First-principles data

Task: estimate the DFT (LDA) result for tetragonal Sr3PbO4 in No. 107.
Answer: volume per atom 16 Å³/atom

Q: What does DFT-HSE06 give for hexagonal YAuP in No. 187 (remark: without LO-TO splitting)?
A: The top zone-centre optical mode is 303 cm-1.

Task: estimate the DFT-r2SCAN result for tetragonal BeCd3Se4 in No. 121.
Answer: E_f -0.8 eV per atom

Task: estimate the MACE-MPA-0 (machine-learned potential) result for tetragonal TiPtAg in No. 129.
Answer: elastic tensor component C44 70.56 GPa and Poisson's ratio (Voigt–Reuss–Hill average) 0.344

Q: What does r2SCAN+D3(BJ)-ATM give for orthorhombic Sr4SbCl5 in No. 71?
A: The E_f is -2.5 eV per atom.

Q: What does DFT-r2SCAN give for monoclinic In2Ga2NSb3 in No. 8 (at 3 GPa)?
A: The volume per atom is 25 Å³/atom.

Q: What does DFT-r2SCAN give for orthorhombic NaTl3Br4 in No. 65?
A: The lowest optical phonon frequency at Γ (imaginary shown as negative) is 21.93 cm-1, the average electronic part of the relative permittivity is 4.128 and the polarization-averaged long-wavelength refractive index is 2.032.

Task: estimate the r2SCAN+rVV10 result for monoclinic Pb2Sb2O4IBr in No. 6.
Answer: volume per atom 23 Å³/atom

Task: estimate the DFT-r2SCAN result for monoclinic Li6YLuP4 in No. 12 (remark: without LO-TO splitting).
Answer: top zone-centre optical mode 498 cm-1

Q: What does DFT (LDA) give for cubic LaNiSb in No. 216 (remark: without LO-TO splitting)?
A: The top zone-centre optical mode is 170 cm-1.

Q: What does DFT-r2SCAN give for rhombohedral ordered Si0.5Ge0.3Sn0.2 in No. 160?
A: The volume per atom is 24 Å³/atom.

Q: What does DFT-r2SCAN give for monoclinic Ca2Pt2Ga in No. 12?
A: The density of states within about 0.4 eV of the Fermi energy is 0.403 states/eV per atom.

Q: What does DFT-PBEsol give for tetragonal Ba2ScAgO4 in No. 123?
A: The calculated lowest direct band-gap energy E_dir is 2.136 eV.

Task: estimate the r2SCAN+D3(BJ) result for 4H-SnS2 in No. 186 (at 6 GPa).
Answer: relative volume change -11.72 %

Task: estimate the DFT-PBEsol result for hexagonal YMgB4 in No. 191 (1 + 1 superlattice).
Answer: ρλ perpendicular to the c-axis 14.51 10⁻¹⁶ Ω m², ρ × λ parallel to the c axis 16.11 10⁻¹⁶ Ω m², Poisson's ratio (Voigt–Reuss–Hill average) 0.211, polycrystalline P-wave velocity 8.519 km/s, transverse sound velocity vt of the polycrystalline aggregate 5.153 km/s and θD from elastic constants 771.0 K

Q: What does r2SCAN+D3(BJ)-ATM give for hexagonal BiOF in No. 186?
A: The E_f is -1.9 eV per atom.

Task: estimate the vdW-DF-cx result for monoclinic ordered ZnS0.75Se0.25 in No. 8.
Answer: calculated VBM–CBM gap 1.8 eV

Q: What does SevenNet-0 (machine-learned potential) give for monoclinic Cd2Sn3O8 in No. 12?
A: The bulk elastic modulus is 99 GPa.

Task: estimate the DFT-r2SCAN result for rhombohedral ordered HgSe0.75Te0.25 in No. 166.
Answer: crystallographic density Dx 9.789 g/cc, mean nearest-neighbor separation 2.886 Å, lattice parameter a 4.109 Å, unit cell dimension c 40.61 Å and ⟨dNN⟩ (Hg site, 6-fold coordination) 2.915 Å

Task: estimate the WC result for ZrTiW2Si2 in P4mm (remark: doubtful: it includes the strain energy of another functional's geometry).
Answer: E_f -0.5 eV per atom

Q: What does r2SCAN+D3(BJ) give for monoclinic W2SnS3Se3 in No. 8 (+1.6% biaxial strain in the (001) plane, other dimensions held)?
A: The lowest optical phonon frequency at Γ (imaginary shown as negative) is 45.54 cm-1.

Task: estimate the DFT-PBEsol result for K2In2As2O in C2/m (remark: doubtful).
Answer: harmonic average of the effective mass of holes over crystal directions 0.583 m_e

Task: estimate the DFT-PBEsol result for tetragonal Sr2AgAl in No. 123.
Answer: ρλ perpendicular to the c-axis 15.36 10⁻¹⁶ Ω m², ρ × λ parallel to the c axis 15.40 10⁻¹⁶ Ω m², Poisson's ratio (Voigt–Reuss–Hill average) 0.278, polycrystalline P-wave velocity 3.528 km/s, transverse sound velocity vt of the polycrystalline aggregate 1.957 km/s and θD from elastic constants 211.5 K

Task: estimate the DFT-PBEsol result for cubic Cr2Co in No. 227 (-1.5% biaxial strain in the (111) plane, other dimensions held) (remark: doubtful: the average over energy may be far from the value at the Fermi level itself, and can even change the other way).
Answer: density of states within about 0.2 eV of the Fermi energy 1.035 states/eV per atom

Task: estimate the PET-OMAD-S (machine-learned potential) result for orthorhombic ScZr2PdCu2Al3 in No. 38.
Answer: E_f -0.6 eV per atom

Q: What does DFT-PBEsol give for orthorhombic TiMo2TaSi4 in No. 25 (+3% uniaxial strain along [010], other dimensions held) (remark: without LO-TO splitting)?
A: The top zone-centre optical mode is 386 cm-1.

Q: What does DFT-r2SCAN give for La2Sc2Si2N in I4/mmm?
A: The crystallographic density Dx is 4.737 g/cc, the mean nearest-neighbor separation is 2.544 Å, the lattice parameter a is 4.386 Å, the unit cell dimension c is 15.96 Å and the ⟨dNN⟩ (Si site, 9-fold coordination) is 3.095 Å.

Task: estimate the DFT-PBEsol result for OsTeSe in Pmn21.
Answer: volume per atom 21 Å³/atom

Task: estimate the DFT-HSE06 result for orthorhombic Rb2VCl3F in No. 71 (+2.4% uniaxial strain along [001]) (remark: not the ground state).
Answer: highest spin magnetic moment among all atomic sites 2.434 μB, strain energy 1.667 meV per atom and σ (uniaxial, tension positive) 0.800 GPa

Task: estimate the HSE12 result for rhombohedral ordered Cs0.5K0.5Br in No. 166 (at 1 GPa).
Answer: calculated VBM–CBM gap 5.9 eV

Task: estimate the WC result for rhombohedral BeHgS2 in No. 160 (remark: doubtful: it includes the strain energy of another functional's geometry).
Answer: E_f -0.5 eV per atom

Q: What does SevenNet-l3i5 (machine-learned potential) give for monoclinic Ti2Ni3 in No. 12?
A: The bulk elastic modulus is 206 GPa.